First-principles data

sphalerite (ZnS), missing S atom, net magnetization 1 μB (q = -1), 0 μB (q = -2)
functional: HISS
remark: such values missed their lab check
emission linewidth at 0 K for hole capture by the -2 charge state: 0.27 eV